dissociation of adsorbed H2O into adsorbed OH and H on the Ru(0001) surface precovered with 1.9 MeCp ligands per nm², 1.59 nm² surface supercell; rev-vdW-DF2 (remark: this method missed its lab check on clean surfaces' barriers; any barrier to entering the layer is left out); energy of the transition state relative to the gas-phase reactant: 0.12 eV
step Ir(acac)3* → Ir(CH3C(O)CC(CH3)O)(acac)2* + H* on the (211) face of iridium precovered by 1.1 acetylacetonate adsorbates per nm², 1.82 nm² cell, acac: acetylacetonate; RPBE//rev-vdW-DF2 (remark: any barrier to entering the layer is left out); energy of the transition state relative to the gas-phase reactant: 1.95 eV
(CH3)3CNH2(a) → (CH3)3CNH(a) + H(a) on the Mo(110) surface with a preadsorbed fluorine density of 10.7 atoms/nm², 1.12 nm² surface supercell; rev-vdW-DF2 (remark: this method missed its lab check on clean surfaces' barriers; the layer has a lower arrangement that the search missed; the layer rearranges into a higher form than its reference, and a lower one may exist; any barrier to entering the layer is left out); energy of the transition state relative to the gas-phase reactant: -0.49 eV